Task: estimate the r2SCAN+rVV10 result for MgSn4Te5 (space group No. 166).
Answer: imaginary dielectric function ε_2 (interband only) at 3 eV 20 and imaginary dielectric function ε_2 (interband only) at 5 eV 3.2

Q: What does r2SCAN give for Ag3Zn12Ga (space group P4/mmm)?
A: The imaginary dielectric function ε_2 (interband only) at 3 eV is 6.8 and the imaginary dielectric function ε_2 (interband only) at 5 eV is 2.0.